First-principles data

## cubic NiSiGe (F-43m)
optB88-vdW results
remark: without LO-TO splitting
highest Γ-point phonon frequency: 244 cm^-1

## tetragonal ordered MgSe$_{0.25}$Te$_{0.75}$ (I-42m), (001)-plane biaxial strain: +1.6%, cell clamped out of plane
GGA-PBEsol results
remark: without LO-TO splitting
highest Γ-point phonon frequency: 278 cm^-1

## orthorhombic Mg$_3$MoP$_4$ (Pmn2$_1$), -0.5% strain applied along the [100] axis
GGA-PBEsol results
remark: without LO-TO splitting
highest Γ-point phonon frequency: 424 cm^-1

## La2ZnGa (Pmm2)
HSE results
remark: without LO-TO splitting
highest Γ-point phonon frequency: 154 cm^-1

## CoNiCu (P4mm)
r²SCAN results
remark: without LO-TO splitting
highest Γ-point phonon frequency: 287 cm^-1

## L12 NbRu$_3$ (Pm-3m)
HISS results
remark: without LO-TO splitting
highest Γ-point phonon frequency: 210 cm^-1

## tetragonal Ti$_2$W (I4/mmm)
r²SCAN results
remark: without LO-TO splitting
highest Γ-point phonon frequency: 277 cm^-1

## tetragonal LiZn$_2$GaCd (I-4m2)
r²SCAN results
remark: without LO-TO splitting
highest Γ-point phonon frequency: 236 cm^-1

## orthorhombic Ag$_2$B (Pnnm)
PET-OMat-S (machine-learned potential) results
remark: without LO-TO splitting
highest Γ-point phonon frequency: 496 cm^-1

## monoclinic MgVPO$_2$F$_8$ (Cm)
HSE06+D3(BJ) results
remark: without LO-TO splitting
highest Γ-point phonon frequency: 1382 cm^-1

## Ge8SiC (Imm2), -3.6% biaxial strain in the (001) plane
PET-OMAD-S (machine-learned potential) results
remark: without LO-TO splitting
highest Γ-point phonon frequency: 536 cm^-1

## BaNb2O6 (C2/m)
PET-MAD-S 1.6 (machine-learned potential) results
remark: without LO-TO splitting
highest Γ-point phonon frequency: 841 cm^-1